Calculated properties

## amorphous InGaZnO4 (cooled at 3 K/ps), O atom (bonded to 2 In and 1 Ga; to 2 In, 1 Ga and 1 Zn without the defect; 2.78 Å from the defect) at an O vacancy holding one H (charge -1; as H on metal; the missing O was bonded to 1 In, 1 Ga and 1 Zn; nearest metals In at 1.7 Å, Ga at 1.8 Å, Zn at 2.1 Å, Zn at 2.8 Å and Ga at 3.1 Å)
DFT (r2SCAN) results
remark: such values missed their lab check; a learned potential made the glass; metals trap two of the electrons, and in HSE06 such forms are almost never as stable as charge +1
quadrupole coupling C_Q of ¹⁷O: 4.94 MHz
field-gradient asymmetry η: 0.44

## a-In-Ga-O (cation ratio In:Ga = 1:1), O atom (bonded to 1 In and 2 Ga at 1.83 to 2.27 Å), pristine, quenched model 2
HSE06 on r2SCAN geometries results
remark: such values missed their lab check; a learned potential made the glass
quadrupole coupling C_Q of ¹⁷O: 4.35 MHz

## amorphous indium gallium zinc oxide with an atomic ratio of In:Ga:Zn = 1:3:2, O atom (bonded to 1 Ga and 2 Zn at 1.81 to 1.94 Å), pristine, quenched model 3
LAK on r2SCAN geometries results
remark: such values missed their lab check; a learned potential made the glass
quadrupole coupling C_Q of ¹⁷O: 4.66 MHz

## amorphous In-Ga-Zn oxide (In:Ga:Zn = 1:1:4), O atom (bonded to 1 In, 1 Ga and 1 Zn at 1.83 to 2.14 Å), defect-free, quenched sample 3
LAK on r2SCAN geometries results
remark: such values missed their lab check; a learned potential made the glass
quadrupole coupling C_Q of ¹⁷O: 4.77 MHz

## a-Ga-Zn-O (cation ratio Ga:Zn = 1:1), O atom (bonded to 3 Ga; 3.51 Å from the defect) at interstitial H (charge -1; as H on metal; nearest metals Zn at 1.6 Å, Ga at 2.2 Å, Ga at 2.4 Å, Ga at 2.9 Å and Ga at 3.0 Å)
DFT (r2SCAN) results
remark: such values missed their lab check; a learned potential made the glass; usually not the lowest form at this charge
quadrupole coupling C_Q of ¹⁷O: 4.16 MHz
field-gradient asymmetry η: 0.54

## amorphous In-Ga-Zn oxide (In:Ga:Zn = 3:1:2), O atom (bonded to 2 In and 1 Ga; 3.07 Å from the defect) at interstitial H (charge -1; as a hydroxyl; nearest metals In at 2.6 Å, In at 2.7 Å, In at 3.0 Å, In at 3.0 Å and In at 3.1 Å)
HSE06 on r2SCAN geometries results
remark: such values missed their lab check; a learned potential made the glass; the structure isn't a minimum in HSE06; it may ionize in a larger cell; metals trap two of the electrons, and in HSE06 such forms are almost never as stable as charge +1; includes a lasting rearrangement of the glass
quadrupole coupling C_Q of ¹⁷O: 6.13 MHz

## a-In-Ga-O (cation ratio In:Ga = 3:1), O atom (bonded to 1 In and 2 Ga at 1.82 to 2.25 Å), pristine, quenched model 2
DFT (r2SCAN) results
remark: such values missed their lab check; a learned potential made the glass
quadrupole coupling C_Q of ¹⁷O: 5.27 MHz
field-gradient asymmetry η: 0.55